Simulation summary

orthorhombic Pb3O4 (100) on SiO2 (001) (I-42d) by r2SCAN+rVV10 => shortest interfacial contact distance 1.63 Å, dipole-induced potential shift at the interface -4.13 eV